Computed values

rev-vdW-DF2//r²SCAN+rVV10 predicts that the reaction O-H* + RuO4 → O-RuO3(OH)* at a full inhibitor layer of 1,3-dimethylimidazol-2-ylidene (bound by IMe + H* → C5H9N2*; 0.7 per nm²) on a-SiO2 (4.1 OH/nm²) (1.45 nm² surface unit cell) (remark: not checked against measurements; one patch of a glass that a learned potential made; the slab has a lower form) has a transition-state energy relative to the separated reactants of 0.87 eV, a surface reaction barrier starting from the adsorbed state of 1.39 eV, an inhibitor-induced shift in transition-state energy (inhibited minus uninhibited surface, each at its best site) of 0.16 eV and an energy of the adsorbed products relative to the separated reactants of 0.58 eV.
optB88-vdW//r²SCAN+rVV10 predicts that the reaction HfCp(NMe2)3 → Hf(C5H5)(NMe2)2* + NMe2* (HfCp(NMe2)3 = (cyclopentadienyl)tris(dimethylamido)hafnium) at a full inhibitor layer of ethanol (bound by EtOH → C2H5O* + ½ H2; 5.7 per nm²), less one molecule per cell, on bare Ru(0001) (1.57 nm² cell) (remark: not checked against measurements; an unconfirmed saddle; the inhibitors move aside, over an unknown barrier) has a transition-state energy relative to the separated reactants of 0.64 eV, a surface reaction barrier starting from the adsorbed state of 1.50 eV and an inhibitor-induced shift in transition-state energy (inhibited minus uninhibited surface, each at its best site) of 2.35 eV.